Simulation summary

## near-interface C dangling bond backed by three Si, SiO2 on the polar faces of 4H-SiC, model 3, 0.8 Å into the 4H-SiC from interface 2, the C face, (000-1), of 4H-SiC against SiO2, total charge +1, reaction: C-H + H on an anion → bare C + H2
DFT (r2SCAN) results
remark: one path at one site in one model; the same calculation in HSE06 missed its lab check
energy of the initial state relative to the neutral dangling bond alone, H2 in the gas and a hole at the valence edge of 4H-SiC: -1.33 eV
energy of the transition state relative to the neutral dangling bond alone, H2 in the gas and a hole at the valence edge of 4H-SiC: 0.84 eV